HSE06-D3(BJ)//r²SCAN+rVV10 with a ωB97M-V cluster correction run on amorphous SiO2 slab terminated with OH at an areal density of 4.1 nm⁻², etch step (*O)3Si(OH) + H2O(g) + H2O(g) → (*O)2Si(OH)2 + *OH + H2O(g) (H2O breaking the Si-O back bond, with a second H2O as the proton's relay), at the Si that starts bonded to O at 1.60, O at 1.63, O at 1.64 and O at 1.64 Å, whose 1.64 Å bond breaks, 1.45 nm² cell (remark: r2SCAN+rVV10 missed its lab check on barriers; a higher saddle may lie on the way; one patch of a glass that a learned potential made; one site of one small amorphous model; the surface is metastable, as it has a lower form) finished: activation energy from the adsorbed state = 1.59 eV, energy of the transition state with respect to the infinitely separated reactants = 0.28 eV, reverse barrier from the adsorbed products = 1.09 eV